Computed values

fcc Ir(111) under a thin melt-quenched SiOCH layer, layer of 55 atoms per nm², mean of 2 samples, 102 Å² surface cell
functional: PBEsol + Boltzmann transport
remark: the same calculation in r2SCAN missed its lab check; a learned potential made the layer
diffuseness 1 - p of electron scattering (share of drift momentum lost, 0 if specular): 0.802
added resistivity times thickness per surface of a thick film: 4.71 μΩ cm nm

gas-phase reaction Cr(CO)5(NCMe) → Cr(CO)5 + MeCN, NCMe: acetonitrile
functional: PBE0-D3(BJ)
Cr-N distance to the leaving ligand in the reactant: 2.026 Å
total Wiberg-Mayer bond order to the leaving ligand: 0.36
relaxed force constant of the bond that breaks: 138 N/m
Bader charge on the leaving ligand in the reactant: -0.02 e
electronic dissociation energy to unrelaxed fragments: 137 kJ/mol

InGaZnO₄ (R3m) with [Al_In] = 4.9×10²⁰ cm⁻³ (4% of all In sites), Ga and Zn ordered into separate layers, periodic impurities in the neutral charge state, lattice vectors from r2SCAN before doping, SOC off
functional: TASK on r2SCAN geometries
remark: not checked against measurements
band velocity relative to the undoped band's (corrected for the array's band folding, conduction band, at the level that one electron per dopant would reach): 1
spectral weight kept by the unfolded band (conduction band, at the level that one electron per dopant would reach): 99 %
share of the band on Al (conduction band, at the level that one electron per dopant would reach): 0.2 %
share of the band on the replaced atom before doping (conduction band, at the level that one electron per dopant would reach): 1.1 %

defect complex of an oxygen vacancy and an added nitrogen atom near the a-SiO₂/a-InGaZnO₄ heterointerface (model 2), at a depth of 6.6 Å in amorphous InGaZnO₄ from interface 1
functional: HSE06
remark: one site in one model
net spin moment (charge state -1): 0.00 μB
length of the N atom's shortest bond, to Ga (charge state -1): 1.88 Å
intrinsic atomic orbital (IAO) charge of the N atom (charge state -1): -0.93 e

amorphous HfO₂ with 6.7 OH/nm², reaction O-H* + HfCp2Cl2 → O-Hf(C5H5)2Cl* + HCl (HfCp2Cl2 = dichlorobis(cyclopentadienyl)hafnium) at a full inhibitor layer of acetylacetone (enol) (bound by Hacac + OH* → C5H7O2* + H2O; 3.3 per nm²), less one molecule per cell,, lateral cell area: 1.19 nm²
functional: r2SCAN+rVV10
remark: not checked against measurements; a higher saddle may lie on the way; from a constrained structure, not a true saddle; one patch of a glass that a learned potential made; the true top may be higher
transition-state energy (relative to the separated reactants): 2.48 eV
activation barrier (from the adsorbed state): 3.16 eV
shift of the transition-state energy by the inhibitor (inhibited less uninhibited surface, each at its best site): 3.04 eV

an isolated pair of neutral He and Hf atoms, lowest electronic state found, spin-unrestricted
functional: scalar-relativistic r2SCAN
net number of unpaired spins (0.35 Å apart): 4
net number of unpaired spins (0.4 Å apart): 4
net number of unpaired spins (0.45 Å apart): 2
net number of unpaired spins (0.5 Å apart): 2
net number of unpaired spins (0.6 Å apart): 2
net number of unpaired spins (0.7 Å apart): 2

H/Si(110) surface, H-covered everywhere but the reaction site, reaction Ga(CH3)3(g) → Ga(CH3)2* + CH3* (dissociative adsorption) at two bonded surface atoms (bare Si and bare Si), 1.25 nm² slab cell
functional: r2SCAN+rVV10
zero-point correction to the adsorption energy before reaction: 0.01 eV
zero-point correction to the reaction energy (from the separated reactants to the product): 0.06 eV

Σ51(551)[11̄0] symmetric tilt GB in fcc Ag
functional: RPBE
remark: not checked against measurements
work of separation: 0.95 J/m²

short-circuited Al(111)/wurtzite Al₀.₆₇Sc₀.₃₃N(0001)/Al(111) capacitor, 8 cation planes thick, ordered alloy with zigzag chains of the rarer cation, fcc Al strained to fit the film, abrupt single-domain model, with 1/3 N removed and 1/3 O added for each outermost cation at its top interface, polarized toward the top interface
functional: r2SCAN+rVV10
remark: not checked against measurements
mean out-of-plane polar cation-anion offset in the bulk: 0.50 Å

gallium nitride GaN, complex of interstitial N and an Al-for-Ga substitution, charge -1, C1 symmetry, local vibrational mode: the 7th highest of 8, in a phonon gap
functional: r²SCAN
remark: its lab check passed, but had no case like this
harmonic wavenumber: 398 cm-1
harmonic wavenumber (¹⁵N in place of ¹⁴N at the defect's N): 397 cm-1

diamond (C), Ge-vacancy complex, spin magnetic moments of 1 and 0 μB in charge states -1 and -2, respectively
functional: r²SCAN
remark: such energies were too low in their lab check
vertical emission energy if radiative (electron capture at charge -1): 1.95 eV
vertical photoionization energy (electron release from charge -2): 2.01 eV
vertical emission energy if radiative (hole capture at charge -2): 2.35 eV
vertical photoionization energy (hole release from charge -1): 2.41 eV

hexagonal La2O3 (P-3m1), Y on La's site, in its lowest form at each charge
functional: HSE06
remark: not checked against measurements
transition level above valence band (+1/0): 0.45 eV
pressure coefficient of the transition level's height above the valence band (+1/0): -27 meV/GPa
pressure coefficient of the transition level's depth below the conduction band (+1/0): 32 meV/GPa

zinc oxide ZnO, complex of a vacant Zn site and a Mg-for-Zn substitution, charge 0, spin 1, about C1 symmetry, nucleus: Zn with 4 O at 1.94 to 2.01 Å, 5.31 Å from the atom with the most spin
functional: HSE06
quadrupole coupling eQVzz/h of ⁶⁷Zn: 17.3 MHz
field-gradient asymmetry η: 0.44
net spin on the atom (in its Voronoi cell): 0.004 electrons
net s spin on the atom (in its PAW sphere): -0.004 electrons
net p spin on the atom (in its PAW sphere): -0.006 electrons
net d spin on the atom (in its PAW sphere): 0.015 electrons

the gas-phase dissociative electron attachment e⁻ + PO(OH)2 → P(OH)2 + O⁻
functional: CCSD(T)//ωB97X-D3(BJ)
remark: not checked against measurements
thermochemical threshold energy at 0 K: 3.99 eV

ScF3(100) at its sixfold site, reaction ScI* + F* + SiI4(g) → ScI2* + SiFI3(g) at a top Sc atom (originally bonded to 6 F), 1.62 nm² cell
functional: rev-vdW-DF2//r2SCAN+rVV10
remark: not checked against measurements
reaction energy of the ligand's uptake: -0.34 eV

CoSi (P213), randomly placed Si atoms on Co sites, 3.1 per 100 lattice sites, or 6% of the Co sites
functional: PBEsol
shortest distance from Co to the nearest Co: 2.59 Å
shortest distance from Co to the nearest Si: 2.21 Å
shortest distance from Si to the nearest Si: 2.36 Å

MoSi₂(101̄1) surface reaction CH₃CCH* → CH₃CC* + H* (hexagonal crystal structure, Si-terminated slab)
functional: r2SCAN+rVV10//rev-vdW-DF2
remark: the same calculation in rev-vdW-DF2 missed its lab check; a much lower path may exist
activation barrier from the adsorbed reactant: 1.66 eV
energy of the transition state relative to the gas-phase reactant: -1.19 eV

third transition state for cleavage of the Si–Ge bond in the SiGe cluster model SiH₂(OH)-Ge(GeH₃)₃ by HF₂⁻ in aqueous solution, 3 further explicit waters, etchant at 1 mol/L, associative path; at this point: H transfer
functional: ωB97M-V/SMD//B3LYP-D4
intrinsic atomic orbital charge on the central Si: 1.44 e
intrinsic atomic orbital charge on the leaving Ge: -0.32 e

gas-phase dissociation HfCl(OEt) → Hf(OEt) + Cl
functional: B2GP-PLYP-D3(BJ)//ωB97X-D3(BJ)
remark: not checked against measurements; the spin-orbit correction may lower a closed shell slightly too much
bond dissociation energy at 0 K: 5.30 eV

ring opening of adsorbed cyclo[C(C)CCHCHCH] to CCHCHCHCC* on Rh(111)
functional: r2SCAN+rVV10//rev-vdW-DF2
remark: the same calculation in rev-vdW-DF2 missed its lab check; the slab's lower magnetic state isn't used
activation barrier from the adsorbed reactant: 0.79 eV

amorphous InGaZnO4 of low density (5.24 g/cm³), O atom (bonded to 2 In, 1 Ga and 1 Zn; to 2 In and 1 Ga without the defect; 3.43 Å from the defect) at an O vacancy holding two H (charge +2; as one H on metal and a hydroxyl; the missing O was bonded to 2 Ga and 1 Zn; nearest metals Ga at 1.7 Å, Ga at 1.9 Å, In at 4.0 Å, Ga at 4.0 Å and Zn at 4.2 Å)
functional: r²SCAN
remark: such values missed their lab check; a learned potential made the glass
quadrupole coupling C_Q of ¹⁷O: -2.59 MHz
field-gradient asymmetry η: 0.49

initial complex of NbBr₅ with Al(CH₃)₂Cl on the gas-phase ligand-exchange pathway to NbBr₄Cl + Al(CH₃)₂Br, spin singlet
functional: PW6B95-D3(BJ)//ωB97X-D3(BJ)
remark: not checked against measurements
enthalpy at 298 K relative to the separated reactants: -39.3 kJ/mol

amorphous SiO2 with 4.1 OH per nm², reaction O-H* + Mo(cht)(CO)3 → O-Mo(CO)3(cht·H)* (Mo(cht)(CO)3 = tricarbonyl(cycloheptatriene)molybdenum) at a full inhibitor layer of trimethoxy(propyl)silane (bound by Si(nPr)(OMe)3 + H* → SiC5H13O2* + CH4O; 2.8 per nm²), 1.45 nm² cell, gas at 10 Pa
functional: transition-state theory on HSE06-D3(BJ)//r2SCAN+rVV10
remark: not checked against measurements; from a constrained structure, not a true saddle; one patch of a glass that a learned potential made; the final products' energy is unknown; the slab has a lower form; with estimated vibrations
log10 of the net rate per site in s⁻¹, ignoring competing reactions (150 °C): -31.0
log10 of the net rate per site in s⁻¹, ignoring competing reactions (250 °C): -25.4
log10 of the net rate per site in s⁻¹, ignoring competing reactions (350 °C): -21.5

SiCl₃I_ads → SiCl₂I_ads + Cl_ads on silicon-terminated TaSi₂(101̄2)
functional: rev-vdW-DF2
remark: this method missed its lab check
activation barrier from the adsorbed reactant: 0.41 eV
energy of the transition state relative to the gas-phase reactant: -0.08 eV

α-Al₂O₃ with a hydroxylated (11̄02) facet carrying terminal OH at 4.1 nm⁻² and bridged OH at 4.1 nm⁻², surface Al atom (bonded to 6 O; 3.1 Å below the surface's top heavy atom; one of 10 alike)
functional: r2SCAN+rVV10
shortest bond length Al-O: 1.88 Å
longest bond length Al-O: 1.97 Å

aqueous conversion of [Mn(NH3)(OH)(H2O)4]⁺ (octahedral, sextet) to [Mn(NH3)(OH)(H2O)2]⁺ (tetrahedral, sextet), water gained or lost referenced to the liquid
functional: r2SCAN-D4/SMD//B3LYP-D4 with no outer waters
remark: not checked against measurements
standard Gibbs energy change at 25 °C: 11.2 kJ/mol

clean Si(001)-2×1, strained by −1.5% in its plane, reaction C (adatom) + Si (top layer) → C (top layer) + Si (adatom) (an adatom's exchange into the top layer), 2.29 nm² cell
functional: r2SCAN+rVV10
remark: not checked against measurements
activation barrier: 1.08 eV
reverse barrier: 1.54 eV

orthorhombic (Pca2_1) HfO₂(001) ferroelectric capacitor with Pt(111) electrodes at zero bias, single-domain film of 8 cation layers, sharp interfaces, fcc Pt electrodes strained to the film lattice, P relative to cubic fluorite
functional: self-consistent HSE06 on r2SCAN+rVV10 geometries
remark: the same calculation in HSE06 missed its lab check; the electrode is strained by up to 6.2%; an electrode reconstructed; a hybrid is unreliable in the metal
electron barrier (interface that the polarization points away from): 3.64 eV
electron barrier (interface that the polarization points toward): 3.83 eV
hole barrier (interface that the polarization points away from): 2.51 eV
hole barrier (interface that the polarization points toward): 2.33 eV

Ir(cod) adsorbed on Ir(111), cod: 1,5-cyclooctadiene
functional: optB88-vdW//rev-vdW-DF2
remark: the same calculation in rev-vdW-DF2 missed its lab check
formation energy (against Ir(s), CH4(g) and H2(g)): 6.45 eV

the reaction SiH3N(CH3)2* → SiH2N(CH3)2* + H* on Si-terminated Mo5Si3(110)
functional: r2SCAN+rVV10//rev-vdW-DF2
remark: the same calculation in rev-vdW-DF2 missed its lab check; no saddle was found on the path
energy of the proposed path's top above the adsorbed reactant: 0.00 eV
energy of the proposed path's top relative to the gas-phase reactant: -1.64 eV

aluminum nitride AlN, Li-for-Al substitution, charge state -2, free-carrier scattering neglected, defect concentration 1 × 10²⁰ cm⁻³, directionally averaged
functional: HSE06 (partly with r2SCAN force constants) + T-matrix and Boltzmann transport
remark: the same calculation in r2SCAN missed its lab check on dopants that give free carriers; the defect's scattering is probably a little low
lattice thermal conductivity at 200 K: 360 W/(m K)
lattice thermal conductivity at 400 K: 160 W/(m K)
lattice thermal conductivity at 600 K: 105 W/(m K)

amorphous Si₃N₄ (NH₂: 4.3 nm⁻², NH: 4.3 nm⁻²), O atom (in CO; bonded to C) of reacted CO (inserted into a surface Si-N bond), adsorbed at a surface density of 0.86 × 10¹⁴ per cm²
functional: PBEsol ΔSCF on r2SCAN+rVV10 geometries
remark: not checked against measurements; one small patch, and a learned potential made the glass; the surface is metastable, as it has a lower form; other products may be lower
core-level O 1s binding-energy shift (relative to O bonded to C in gaseous CO): -7.84 eV